According to DFT (r2SCAN), a (11-20)-oriented surface of rhombohedral cesium platinum fluoride CsPtF<sub>6</sub> [No. 166] (8.0 Å film) has an average nearest-neighbour interatomic distance of 2.042 Å, a film thickness t from the outermost nuclear positions of 6.614 Å and a minimum interatomic distance of 1.888 Å.
At the DFT-PBEsol level, orthorhombic intermetallic Pt<sub>4</sub>NiGa [No. 65] shows a formation energy of -0.3 eV per atom.
According to HISS, a (11-20) film of CaPtAl2 (about 9 Å thick (on the ordered crystal's own axes), with In for the outermost Al) has a near-Fermi-level density of states (DOS, window half-width ≈ 0.2 eV) of 0.407 states/eV per atom.
At the DFT (r2SCAN) level, monoclinic rubidium aluminum selenide RbAlSe<sub>2</sub> [No. 15] shows an average electron effective mass of 0.28 m_e.
According to rVV10, rhombohedral CdAt<sub>2</sub> [No. 166] has a formation energy of -0.6 eV per atom.
At the DFT (LDA) level, tetragonal yttrium tin selenide Y<sub>5</sub>SnSe<sub>4</sub> [No. 87] (remark: doubtful: it includes the strain energy of another functional's geometry) shows a formation energy of -1.7 eV per atom.
According to DFT (r2SCAN), orthorhombic intermetallic LaCu<sub>4</sub>Al [No. 65] has a lattice parameter a of 5.274 Å, a b-axis length of 8.862 Å, a unit cell dimension c of 4.164 Å, a volumetric mass density of 7.168 g/cm^3, an average nearest-neighbour interatomic distance of 2.626 Å and an average distance from Al to its 8 nearest neighbors of 2.563 Å.
According to r2SCAN+SOC, a neutral Ba vacancy defect (Vac<sub>Ba</sub>) in cubic intermetallic BaCa<sub>3</sub>Pd [No. 221] (40-atom cell) has a near-Fermi-level density of states (DOS, window half-width ≈ 0.4 eV) of 0.850 states/eV per atom.
According to DFT (r2SCAN), Pb4Cd2TeSe5 [C2] has a formation energy of -0.6 eV per atom.
At the hybrid DFT (HSE06) level, orthorhombic Pb<sub>8</sub>Mg<sub>2</sub>TeS<sub>5</sub>Se<sub>4</sub> [No. 38] shows a volumetric mass density of 7.033 g/cm^3, an average nearest-neighbour interatomic distance of 2.769 Å, a lattice parameter a of 6.043 Å, a b-axis length of 6.042 Å, a unit cell dimension c of 29.88 Å and a mean shortest distance from S to any other atom of 2.736 Å.
According to DFT-PBEsol, a (111)-oriented surface of cubic intermetallic Mn<sub>3</sub>Ir [No. 221] (8.2 Å film) (remark: doubtful) has a near-Fermi-level density of states (DOS, window half-width ≈ 0.2 eV) of 1.205 states/eV per atom and a spin polarization around the Fermi energy of -1.34 %.
According to hybrid DFT (HSE06), a (110)-oriented surface of tetragonal intermetallic Ru<sub>2</sub>PtNiAl<sub>4</sub> [No. 123] (4.3 Å film) (remark: doubtful) has a near-Fermi-level density of states (DOS, window half-width ≈ 0.2 eV) of 0.521 states/eV per atom.
At the r2SCAN+D3(BJ) level, ZrMo2O8 [P-3m1] shows a lattice parameter a of 5.911 Å and a unit cell dimension c of 5.680 Å.
At the DFT-PBEsol level, monoclinic intermetallic V<sub>4</sub>W<sub>5</sub> [No. 12] shows a Debye temperature from elastic constants of 355.3 K.
At the v2-sregTM level, orthorhombic MnAgIn<sub>2</sub>Se<sub>2</sub>S<sub>2</sub> [No. 42] shows a theoretical energy gap of 0.0 eV.
At the vdW-DF3-opt2 level, tetragonal scandium germanide Sc<sub>2</sub>Ge [No. 129] shows a near-Fermi-level density of states (DOS, window half-width ≈ 0.2 eV) of 0.789 states/eV per atom.